Calculated properties

formula  symmetry  theory  remark  result
L12 MgAg3  Pm-3m  PBEsol + Boltzmann transport  the same calculation in r2SCAN missed its lab check  phonon-limited electrical resistivity at 295 K 2.96 micro-ohm cm; phonon-limited electrical resistivity at 373 K 3.78 micro-ohm cm; phonon-limited electrical resistivity at 673 K 6.92 micro-ohm cm
L21 Au2ScAl  -  PBEsol + Boltzmann transport  the same calculation in r2SCAN missed its lab check; the phonons aren't converged; the lattice has imaginary phonons at 295 K in one or more functionals; the mean free path is too short for Boltzmann transport to be reliable  phonon-limited electrical resistivity at 295 K 39.1 micro-ohm cm; phonon-limited electrical resistivity at 373 K 48.7 micro-ohm cm; phonon-limited electrical resistivity at 673 K 82.0 micro-ohm cm
Ti2PbC MAX phase  -  RPBE + Boltzmann transport  the same calculation in r2SCAN missed its lab check  electron-phonon resistivity at 295 K along [100] 15.6 micro-ohm cm; phonon-limited electrical resistivity along c at 295 K 68.0 micro-ohm cm; average electrical resistivity over crystal directions at 295 K, phonon scattering only 21.0 micro-ohm cm
L12 ScPt3  Pm-3m  RPBE + Boltzmann transport with electron-phonon scattering  the same calculation in r2SCAN missed its lab check  phonon-limited electrical resistivity at 295 K 18.1 micro-ohm cm; carrier mean free path of the electrons at 295 K, as the ρλ product over the electron-phonon resistivity 5.68 nm